Calculated properties

compound & symmetry & theory & result \\
\hline
La$_2$AgS$_4$ & P2$_1$/c, monoclinic & r2SCAN & centroid of the occupied S 3p PDOS (E$_{VBM}$ = 0) -2.32 eV \\
C12H16Br2O2 & P-1 & r2SCAN+rVV10 & C 2p orbital occupancy per atom 2.8; centroid of the occupied C 2p PDOS (E$_{VBM}$ = 0) -4.52 eV; H 1s orbital occupancy per atom 0.7; centroid of the occupied H 1s PDOS (E$_{VBM}$ = 0) -4.58 eV; O 2p orbital occupancy per atom 4.5; centroid of the occupied O 2p PDOS (E$_{VBM}$ = 0) -3.30 eV \\